DFT results

Task: estimate the rev-vdW-DF2 result for Si2H6 adsorbed on bare Cu(100) (coverage 0.99 per nm², intact) (remark: at best metastable, as a reacted form is lower in r2SCAN+rVV10).
Answer: shortest bond from adsorbate Si to surface Cu 2.36 Å

Q: What does rev-vdW-DF2 give for Si(CH3)3 adsorbed on the Al/Cu-terminated (101) surface of θ-CuAl2?
A: The shortest bond from adsorbate Si to surface Cu is 2.48 Å, the shortest bond from adsorbate Si to surface Al is 2.79 Å and the longest C-Si bond length within the adsorbate is 1.91 Å.